r2SCAN run on hexagonal NiNdP in P6_3/mmc finished: partial DOS of Nd 5d states at EF per eV and Nd atom = 0.97, partial DOS of Ni 3d states at EF per eV and Ni atom = 0.41, partial DOS of P 3p states at EF per eV and P atom = 0.21